DFT results

When BaCaTi2O6 [Imm2] (-1% uniaxial strain along [100]) is calculated with SevenNet-0 (machine-learned potential), the energy relative to the unstrained structure is 0.748 meV/atom and the uniaxial stress (tension positive) is -1.882 GPa.

We ran PET-MAD-S 1.6 (machine-learned potential) on Hf3TiAl2C2 [P3m1] (-0.75% biaxial strain in the (10-10) plane) and found that its energy relative to the unstrained structure is 1.824 meV/atom and its mean in-plane stress σ∥ (positive = tensile) is -2.427 GPa.

We ran GGA-PBE on InGa3PAs3 [Pmm2] (+3% uniaxial strain along [010]) and found that its cell volume per atom is 25 Å³ per atom.

We ran TPSS on CoNi3Si4 [Pm] (at 12 GPa) and found that its electronic density of states near the Fermi level (within about 0.2 eV) is 0.279 states/eV per atom.

We ran GGA-PBEsol on pyrophanite (MnTiO3) (-3% biaxial strain in the (0001) plane) (remark: doubtful) and found that its energy relative to the unstrained structure is 21.06 meV/atom.

When VWSSe3 [P3m1] (+3% biaxial strain in the (0001) plane, other dimensions held) is calculated with GGA-PBE, the electronic density of states near the Fermi level (within about 0.2 eV) is 0.161 states/eV per atom, the degree of spin polarisation around EF is -51.77 % and the maximum site-projected spin moment is 1.183 μ_B.

When FeCo2Ni3 [P2/m] (+0.5% biaxial strain in the (001) plane) is calculated with EAM (force field), the cell volume per atom is 11 Å³ per atom.

We ran rVV10 on Mo2S2SeTe [P3m1] (+0.5% biaxial strain in the (0001) plane) (remark: doubtful: the gap is so narrow that the bands may be inverted) and found that its mh* (harmonic average over directions) is 0.898 m0.